DFT results

vdW-DF run on Zr2PbC [P63/mmc], (11-20) surface, 6.7 Å film finished: WF = 2.90 eV
r2SCAN+SOC run on BaIr2GaSn(100) slab [No. 129], 8.9 Å film finished: WF = 3.43 eV
r2SCAN run on TiCoAgAl(110) slab [No. 99], 8.0 Å film finished: WF = 4.18 eV
PBEsol run on Ir3Pt [P4/mmm], (110) surface, 5.8 Å film finished: WF = 5.56 eV
SG4 run on W2Al, (11-20) slab, about 13 Å thick ({110} on the underlying cubic axes) finished: WF = 4.85 eV
r2SCAN run on Mn2Pt5Zn(100) slab [No. 55], 5.4 Å film finished: WF = 4.65 eV
r2SCAN run on CaCu4Zn4, (101) slab, about 11 Å thick (on the ordered crystal's own axes), with Mn for the outermost Cu finished: WF = 3.86 eV
PBEsol run on Nb5V [C2/m], (100) surface, 19.4 Å film finished: WF = 3.83 eV